Within PBEsol, scandium monotelluride (P6_3/mmc) (uniaxial [0001] strain of +1%) is found to have a strain-induced change in total energy of 0.327 meV per atom and a uniaxial stress (tension positive) of 0.523 GPa. In4SbAs3 (P-43m) (+3% (001) biaxial strain, out-of-plane dimension fixed) was studied in PBEsol, where its strain-induced change in total energy equals 16.15 meV per atom and its mean biaxial stress (tension positive) equals 3.025 GPa.